the gas-phase reaction Al(EtCp)(CH3)2 → Al(cyclo[C(CH2)CHCHCHCH])(CH3)2 + CH3 was studied in ωB97M-V//PBE0-D3(BJ) in PySCF (remark: not checked against measurements), where its ΔH_298K of reaction equals 319.3 kJ/mol.
Within PBE0-D3(BJ)//ωB97X-D3(BJ), the gas-phase abstraction Ir(acac)(cod) + H → Ir(cyclo[CH2CH2CHCHCH2CHCHCH])(acac) + H2 (acac: acetylacetonate, cod: 1,5-cyclooctadiene) (remark: the same calculation in ωB97M-V missed its lab check on transition metals' reaction enthalpies) is found to have a 298 K reaction enthalpy of -48.3 kJ/mol.
the gas-phase reaction Cu(NEtMe) → CuH + MeN=CHMe was studied in PBE0-D3(BJ) (remark: not checked against measurements), where its ΔH_298K for the reaction equals 55.4 kJ/mol and its reaction entropy at a temperature of 298 K and a pressure of 1 bar equals 140 J/(mol K).
the gas-phase protolysis TiF4 + N2H4 → Ti(NH2NH)F3 + HF was studied in PW6B95-D3(BJ)//ωB97X-D3(BJ) (remark: the same calculation in ωB97M-V missed its lab check on transition metals' reaction enthalpies), where its 298 K reaction enthalpy equals 42.1 kJ/mol.
the gas-phase reaction Ta(vinyl)Cl4 → TaHCl4 + C2H2 was studied in r2SCAN-D4//PBE0-D3(BJ) (remark: not checked against measurements), where its ΔH_298K for the reaction equals 185.7 kJ/mol.
Within r2SCAN-D4//ωB97X-D3(BJ), the gas-phase reaction C6H5NH2 + Si(OH)3(Si(OH)3) → SiH(OH)3 + Si(OH)3(NHC6H5) (second reactant: a molecular model of an oxygen vacancy, which is an Si-Si bond; surface modeled: silica) (remark: not checked against measurements) is found to have a 298 K reaction enthalpy of -92.5 kJ/mol.
Within ωB97M(2)//PBE0-D3(BJ), the gas-phase reaction Zn(NEtMe)2 + HF → ZnF(NEtMe) + HNEtMe (remark: not checked against measurements) is found to have a ΔH_298K for the reaction of -50.9 kJ/mol.
the gas-phase reaction MoOCl4 + Si(NH2)(OSiH3)3 → Mo(NHSi(OSiH3)3)(OH)Cl4 (second reactant: a molecular model of an amino group on oxide; surface modeled: silicon oxynitride) was studied in r2SCAN-D4//ωB97X-D3(BJ) (remark: not checked against measurements), where its 298 K reaction enthalpy equals 45.6 kJ/mol.
the gas-phase reaction HN(CH3)2 → CH3NCH2 + H2 was studied in PBE0-D3(BJ) (remark: not checked against measurements), where its ΔH_298K of reaction equals 115.2 kJ/mol and its entropy change on reaction at a temperature of 298 K and a pressure of 1 bar equals 119 J/(mol K).
Within ωB97M(2)//PBE0-D3(BJ), the gas-phase reaction cyclo[C(CCH2)CHCHCHCH] → cyclo[C(CCH)CHCHCHCH] + H is found to have a ΔH_298K of reaction of 341.9 kJ/mol.
the gas-phase reaction RhCp(chd) + H2 → RhH(chd) + CpH (chd: 1,3-cyclohexadiene) was studied in CCSD(T)//PBE0-D3(BJ) (remark: not checked against measurements), where its ΔH_298K for the reaction equals 253.8 kJ/mol.
Within r2SCAN-D4//PBE0-D3(BJ), the gas-phase reaction cyclo[C(CHCH3)CHCHCHCH] → cyclo[C(CHCH2)CHCHCHCH] + H is found to have a ΔH_298K of reaction of 314.2 kJ/mol.
the gas-phase oxidative addition of CH$_{3}$CH$_{2}$I to W(CO)$_{5}$ to form W(C$_{2}$H$_{5}$)I(CO)$_{5}$ was studied in r2SCAN-D4//ωB97X-D3(BJ) (remark: the same calculation in ωB97M-V missed its lab check on transition metals' reaction enthalpies), where its 298 K reaction enthalpy equals -59.1 kJ/mol.
Within ωB97M-V//ωB97X-D3(BJ), the ReCl$_{4}$ + HCl abstraction channel of the gas-phase H + ReCl$_{5}$ reaction (remark: this method missed its lab check on transition metals' reaction enthalpies; strong spin-orbit coupling is left out) is found to have a 298 K reaction enthalpy of -182.8 kJ/mol, a Δ$_{r}$G(100 °C, 1 bar) of -203.4 kJ/mol, a Δ$_{r}$G(200 °C, 1 bar) of -207.9 kJ/mol, a Δ$_{r}$G(300 °C, 1 bar) of -212.0 kJ/mol and a Δ$_{r}$G(400 °C, 1 bar) of -215.8 kJ/mol.
gas-phase ligand exchange between IrF$_{6}$ and SiH$_{2}$I$_{2}$ to form IrF$_{5}$I and SiH$_{2}$FI was studied in CCSD(T)//ωB97X-D3(BJ) (remark: not checked against measurements; strong spin-orbit coupling is left out), where its 298 K reaction enthalpy equals -130.1 kJ/mol.
the gas-phase reaction CoCp(CO)2 + Si(NH2)4 → Co(NHSi(NH2)3)(CO)2 + CpH (second reactant: a molecular model of an amino group; surface modeled: silicon nitride) was studied in PW6B95-D3(BJ)//ωB97X-D3(BJ) (remark: not checked against measurements; the new group bends back onto the metal, which a surface may not allow; a ground state's spin is unsure), where its 298 K reaction enthalpy equals 110.3 kJ/mol.